Computed values

Task: estimate the LAK on r²SCAN geometries result for an In atom (bonded to 5 O; 3.70 Å from the defect) at interstitial H (charge -1; as H on metal; nearest metals Zn at 1.6 Å, Zn at 1.7 Å, Zn at 2.9 Å, Zn at 3.1 Å and In at 3.3 Å) in InGaZnO4 in a low-density amorphous state at 5.53 g/cm³ (remark: such values missed their lab check, which had only other elements; a learned potential made the glass; usually not the lowest form at this charge).
Answer: ¹¹⁵In quadrupolar coupling constant C_Q 279 MHz